LAK on r²SCAN geometries run on low-density amorphous structure of InGaZnO4 at 4.75 grams per cubic centimetre, O atom (bonded to 1 In and 2 Ga; to 1 In, 2 Ga and 1 Zn without the defect; 2.70 Å from the defect) at interstitial H (charge +1; as a hydroxyl; nearest metals Ga at 2.3 Å, Ga at 2.6 Å, In at 2.7 Å, Ga at 2.9 Å and Ga at 3.1 Å) (remark: such values missed their lab check; a learned potential made the glass; includes a lasting rearrangement of the glass) finished: quadrupole coupling C_Q of ¹⁷O = 4.33 MHz